Computed values

Calculations on the band of the O-H stretch of OH bonded to Si (one mode per cell) at the reacting site before the step O-SiMe3* + SiH(NMe2)3 → O-SiH(NMe2)2* + SiMe3(NMe2) (earlier: SiMe3(NMe2) binds at O-H and loses NMe2 as HNMe2) on hydroxylated (101) face of α-cristobalite SiO2 with 4.9 OH nm⁻² present as single silanols (slab model with a cell area of 1.6 nm²) with GGA-PBEsol yield a mean internuclear distance r of the bonds taking part in the stretch of 0.975 Å.
Calculations on the band of the Al-N stretch of NH bonded to Al and Hf (mixed with the bend of NH bonded to Al and Hf; twist of NH2 bonded to Al and Hf; one mode per cell) at the reacting site before the step N-H* + N-Hf(NH2)3* → (N)2Hf(NH2)2* + NH3 (earlier: HfCl4 binds at N-H and loses Cl as HCl, then NH3 replaces the grafted group's Cl with NH2, releasing HCl (three times)) on NH2/H-terminated AlN(10-10) (one NH2 on each surface Al, one H on each surface N) (slab model with a cell area of 0.9 nm²) with rev-vdW-DF2 yield a mean internuclear distance r of the bonds taking part in the stretch of 1.821 Å.
Calculations on the band of the symmetric Mo-N stretch of N bonded to two C and two Mo (mixed with the motion of the slab's own bonds; one mode per cell) at the reacting site before the step NMe2* → NMe* + CH3* (earlier: NMe2 is adsorbed alone) on clean Mo(110) (slab model with a cell area of 1.1 nm²) with r2SCAN+rVV10 yield a mean internuclear distance r of the bonds taking part in the stretch of 2.202 Å, a longitudinal interatomic force constant (Cartesian IFC) of the bond of 5.6 eV/Å² and a weight of the assigned motion in the band of 45 %.
Calculations on the band of the symmetric N-H stretch of weakly hydrogen-bonded NH2 bonded to Si (one mode per cell) at the reacting site after the step N-H* + Si(nPr)(OMe)3 → N-Si(nPr)(OMe)2* + MeOH on β-Si3N4(0001) functionalized with NH2 at 6.0/nm² and NH at 6.0/nm² (slab model with a cell area of 1.5 nm²) with rev-vdW-DF2 (remark: the product may have lower forms) yield a mean internuclear distance r of the bonds taking part in the stretch of 1.022 Å.
Calculations on the band of the S-H stretch of weakly hydrogen-bonded SH2 bonded to Zn (the higher in wavenumber of 2 such; one mode per cell) at the reacting site after the step S-H* + MoO2Cl2 → S-MoO2Cl* + HCl on sphalerite-type ZnS(110) with a 2:1 mix of molecular and dissociated (SH + H) H2S, totaling one molecule per surface Zn (slab model with a cell area of 1.2 nm²) with rev-vdW-DF2 (remark: the product may have lower forms) yield a mean internuclear distance r of the bonds taking part in the stretch of 1.371 Å.
Calculations on the band of the antisymmetric Rh-C stretch of C bonded to O and three Rh (mixed with the skeletal bend at C bonded to O and three Rh; skeletal bend at Rh bonded to C and 9 Rh; 2 modes per cell) at the reacting site after the step CoCp(CO)2 → Co(C5H5)(CO)* + CO* on clean Rh(111) (slab model with a cell area of 1.0 nm²) with rev-vdW-DF2 (remark: the product may have lower forms) yield a mean internuclear distance r of the bonds taking part in the stretch of 2.077 Å.
Calculations on the band of the symmetric C-H stretch of CH3 bonded to N (3 modes per cell) at the reacting site after the step N-H* + Hf(NEtMe)4 → N-Hf(NEtMe)3* + HNEtMe on (NH2 + H)/Si(100)-(2×1) with one pair on every dimer and all pairs oriented alike along the row (slab model with a cell area of 1.2 nm²) with GGA-PBEsol (remark: the product may have lower forms) yield a mean internuclear distance r of the bonds taking part in the stretch of 1.113 Å.
With rev-vdW-DF2, we obtain for the band of the antisymmetric Al-O stretch of O bonded to three Al and Mo (mixed with the Al-F stretch of F bonded to Al and Mo; the lower in wavenumber of 2 such; one mode per cell) at the reacting site after the step MoF6 → MoF5* + F* on clean α-Al2O3(0001) surface (slab model with a cell area of 1.4 nm²) (remark: the product may have lower forms) a mean internuclear distance r of the bonds taking part in the stretch of 1.864 Å.
Calculations on the band of the antisymmetric Si-O stretch of O bonded to C and Si (mixed with the O-C stretch of CH2 bonded to C and O; skeletal bend at Si bonded to four O; one mode per cell) at the reacting site after the step O-H* + Si(OEt)4 → O-Si(OEt)3* + EtOH on a-InGaZnO4 surface at a coverage of 6.9 OH/nm² (slab model with a cell area of 1.2 nm²) with rev-vdW-DF2 (remark: one small patch, and a learned potential made the glass; the product may have lower forms) yield a mean internuclear distance r of the bonds taking part in the stretch of 1.658 Å.
With GGA-PBEsol, we obtain for the band of the antisymmetric W-C stretch of C bonded to O, Ru and three W (one mode per cell) at the reacting site after the step Ru(dmbd)(CO)3 → Ru(dmbd)(CO)2* + CO* (dmbd = 2,3-dimethylbutadiene) on clean W(110) (slab model with a cell area of 1.1 nm²) (remark: the product may have lower forms) a mean internuclear distance r of the bonds taking part in the stretch of 2.142 Å.
Calculations on the band of the C-O stretch of O bonded to C and Ru (mixed with the C-C stretch of CH bonded to two C and Ru; the lower in wavenumber of 2 such; one mode per cell) at the reacting site after the step Cu(acac)2 → Cu(acac)* + acac* on clean Ru(0001) (slab model with a cell area of 1.0 nm²) with r2SCAN+rVV10 (remark: the product may have lower forms) yield a mean internuclear distance r of the bonds taking part in the stretch of 1.305 Å, a longitudinal interatomic force constant (Cartesian IFC) of the bond of 32.2 eV/Å² and a weight of the assigned motion in the band of 59 %.
Calculations on the band of the O-H stretch of weakly hydrogen-bonded OH bonded to two Hf (one mode per cell) at the reacting site before the step O-H* + O-HfCl3* → (O)2HfCl2* + HCl (earlier: HfCl4 binds at O-H and loses Cl as HCl; one surface proton had also moved) on hydroxylated (001) surface of monoclinic HfO2 with 7.6 bridging OH groups per nm² (slab model with a cell area of 1.1 nm²) with GGA-PBEsol yield a mean internuclear distance r of the bonds taking part in the stretch of 0.978 Å.